{"compound": "product complex for the gas-phase silylation reaction WOF₄ + SiHCl₃ → WO(SiCl₃)F₃ + HF", "system": "singlet", "method": "PBE0-D3(BJ)//ωB97X-D3(BJ)", "remark": "not checked against measurements", "enthalpy at 298 K relative to the separated reactants [kJ/mol]": 81.4}
{"compound": "Hf(CH₃O)₃(NH₂)···NH₃ precursor complex on the gas-phase protolysis pathway to Hf(CH₃O)₂(NH₂)₂ + CH₃OH", "system": "singlet", "method": "PBE0-D3(BJ)//ωB97X-D3(BJ)", "remark": "not checked against measurements", "enthalpy at 298 K relative to the separated reactants [kJ/mol]": -56.6}
{"compound": "SiCl₂(CH₂CH₃)₂···Zn(C₂H₅)Cl product complex formed by gas-phase ligand exchange between SiCl₃CH₂CH₃ and Zn(C₂H₅)₂", "system": "singlet", "method": "PW6B95-D3(BJ)//ωB97X-D3(BJ)", "remark": "not checked against measurements", "enthalpy at 298 K relative to the separated reactants [kJ/mol]": -115.6}
{"compound": "prereaction complex for gas-phase formation of RuH(CH₃O)Cl₂(CO)₂ from RuCl₂(CO)₂ and CH₃OH by oxidative addition (OA)", "system": "singlet", "method": "PBE0-D3(BJ)//ωB97X-D3(BJ)", "remark": "not checked against measurements", "enthalpy at 298 K relative to the separated reactants [kJ/mol]": -116.7}
{"compound": "pre-reaction complex for the gas-phase abstraction reaction Ga(C₂H₅)₃ + Cl → Ga(CH₃CH)(C₂H₅)₂ + HCl", "system": "doublet", "method": "r2SCAN-D4//ωB97X-D3(BJ)", "remark": "not checked against measurements", "enthalpy at 298 K relative to the separated reactants [kJ/mol]": -233.7}
{"compound": "encounter complex for gas-phase conversion of ZrH₂Cl₂ and AlH₃ into ZrH₃Cl and AlH₂Cl by ligand exchange", "system": "singlet", "method": "r2SCAN-D4//ωB97X-D3(BJ)", "remark": "not checked against measurements", "enthalpy at 298 K relative to the separated reactants [kJ/mol]": -185.3}
{"compound": "the reactant complex of the gas-phase abstraction CoH(PF3)4 + Cl → Co(PF3)4 + HCl", "system": "doublet", "method": "PBE0-D3(BJ)//ωB97X-D3(BJ)", "remark": "not checked against measurements", "enthalpy at 298 K relative to the separated reactants [kJ/mol]": -160.6}
{"compound": "HfI₄···CH₃CH₂OH precursor complex on the gas-phase protolysis pathway to Hf(CH₃CH₂O)I₃ + HI", "system": "singlet", "method": "PW6B95-D3(BJ)//ωB97X-D3(BJ)", "remark": "not checked against measurements", "enthalpy at 298 K relative to the separated reactants [kJ/mol]": -78.0}